Computed values

At the r2SCAN level, N-doped 4H-SiC (P6₃mc, 1.56% of C sites substituted, 7.6×10²⁰ cm⁻³) (periodic array of neutral dopants, site beside 4 Si (quasi-cubic), at the undoped r2SCAN lattice, site symmetry 3m) (remark: not checked against measurements; another form is close in energy, and other methods may prefer it) shows a lattice strain along c if the cell were freed of -0.032 %, a lattice strain perpendicular to c if the cell were freed of -0.061 %, a linear lattice strain per dopant density of -0.68 Å³ and a calculated change in the band gap from the dopants' lattice strain alone of -0.002 eV.

At the r2SCAN level, O-site-doped InGaZnO₄ (R3m, F/(F + O) = 1.56 at.%, N_F = 7.7×10²⁰ cm⁻³) (crystal with Ga and Zn in separate layers, periodic array of neutral dopants, site beside 1 Ga and 3 Zn, at the undoped r2SCAN lattice, site symmetry 3m) (remark: not checked against measurements; another form is close in energy, and other methods may prefer it) shows a lattice strain along c if the cell were freed of 0.333 %, a lattice strain perpendicular to c if the cell were freed of 0.090 %, a linear lattice strain per dopant density of 2.23 Å³ and a calculated change in the band gap from the dopants' lattice strain alone of -0.024 eV.

According to r2SCAN, 4H-SiC (P63mc) with Te on 1.56% of the Si sites (7.6×10²⁰ cm⁻³) (periodic array of neutral dopants, site beside 4 C (hexagonal), at the undoped r2SCAN lattice, site symmetry 3m) (remark: not checked against measurements; another form is close in energy, and other methods may prefer it) has a lattice strain along c if the cell were freed of 0.063 %, a lattice strain perpendicular to c if the cell were freed of 0.392 %, a linear lattice strain per dopant density of 3.74 Å³ and a calculated change in the band gap from the dopants' lattice strain alone of 0.017 eV.

According to r2SCAN, 4H-SiC (P63mc) with Ga on 6.25% of the Si sites (3.0×10²¹ cm⁻³) (periodic array of neutral dopants, site beside 4 C (hexagonal), at the undoped r2SCAN lattice, site symmetry 3m) (remark: not checked against measurements; another form is close in energy, and other methods may prefer it) has a lattice strain along c if the cell were freed of 0.625 %, a lattice strain perpendicular to c if the cell were freed of 0.313 %, a linear lattice strain per dopant density of 1.38 Å³ and a calculated change in the band gap from the dopants' lattice strain alone of -0.015 eV.

At the r2SCAN level, R3m InGaZnO₄ with 25% of the Zn atoms replaced by Sb (3.1×10²¹ cm⁻³) (crystal with Ga and Zn in separate layers, periodic array of neutral dopants, at the undoped r2SCAN lattice, site symmetry m) (remark: not checked against measurements) shows a lattice strain along c if the cell were freed of 2.440 %, a lattice strain perpendicular to c if the cell were freed of 0.866 %, a linear lattice strain per dopant density of 4.54 Å³ and a calculated change in the band gap from the dopants' lattice strain alone of -0.188 eV.

According to r2SCAN, 4H-SiC (P63mc) doped with aluminum to 3.0×10²¹ cm⁻³ (6.25% of the silicon sites) (periodic array of neutral dopants, site beside 4 C (hexagonal), at the undoped r2SCAN lattice, site symmetry 3m) (remark: not checked against measurements; another form is close in energy, and other methods may prefer it) has a lattice strain along c if the cell were freed of 0.496 %, a lattice strain perpendicular to c if the cell were freed of 0.271 %, a linear lattice strain per dopant density of 1.14 Å³ and a calculated change in the band gap from the dopants' lattice strain alone of -0.011 eV.